Computed values

[PBEsol] LaYAl2O6 (space group P4/mmm) (remark: doubtful): mh* (harmonic average over directions) = 0.833 m₀
[PBEsol] Ga2YN3 (space group #156): mh* (harmonic average over directions) = 2.413 m₀
[PBEsol] molybdenum(IV) selenide (MoSe2), ultrathin sheet: mh* (harmonic average over directions) = 0.644 m₀
[PBEsol] t-hafnium dioxide, +3% (001) biaxial strain (remark: doubtful): mh* (harmonic average over directions) = 1.335 m₀, E_strained − E_unstrained = 34.56 meV/atom
[rev-vdW-DF2] Sn5Ge3O8 (space group Cm), at 0.5 GPa: mh* (harmonic average over directions) = 1.731 m₀
[optB86b-vdW] CsGeI3 (space group R3m), +1% biaxial strain in the (11-20) plane, other dimensions held: mh* (harmonic average over directions) = 0.163 m₀
[PBEsol] TiSiO4 (space group P21) (remark: doubtful): mh* (harmonic average over directions) = 1.787 m₀
[PBEsol] Al2Ga3InP2As4 (space group #1), uniaxially strained by +2% along [100]: mh* (harmonic average over directions) = 0.163 m₀, E_strained − E_unstrained = 3.003 meV/atom, uniaxial stress σ (positive in tension) = 2.128 GPa
[PBE] HfZr3O8 (space group Amm2), -1% biaxial strain in the (001) plane: mh* (harmonic average over directions) = 1.264 m₀, E_strained − E_unstrained = 4.196 meV/atom, average in-plane stress (tensile positive) = -5.541 GPa
[rev-vdW-DF2] SnPbSSe (space group #38), uniaxially strained by -2% along [100] (remark: doubtful): mh* (harmonic average over directions) = 0.138 m₀
[rev-vdW-DF2] Mo4SSe7 (space group #6), uniaxially strained by +1.2% along [100]: mh* (harmonic average over directions) = 0.925 m₀, E_strained − E_unstrained = 1.479 meV/atom, uniaxial stress σ (positive in tension) = 1.877 GPa
[LDA] CdMg5Te6 (space group C2), +1% uniaxial strain along [010]: mh* (harmonic average over directions) = 0.601 m₀, E_strained − E_unstrained = 0.506 meV/atom, uniaxial stress σ (positive in tension) = 0.625 GPa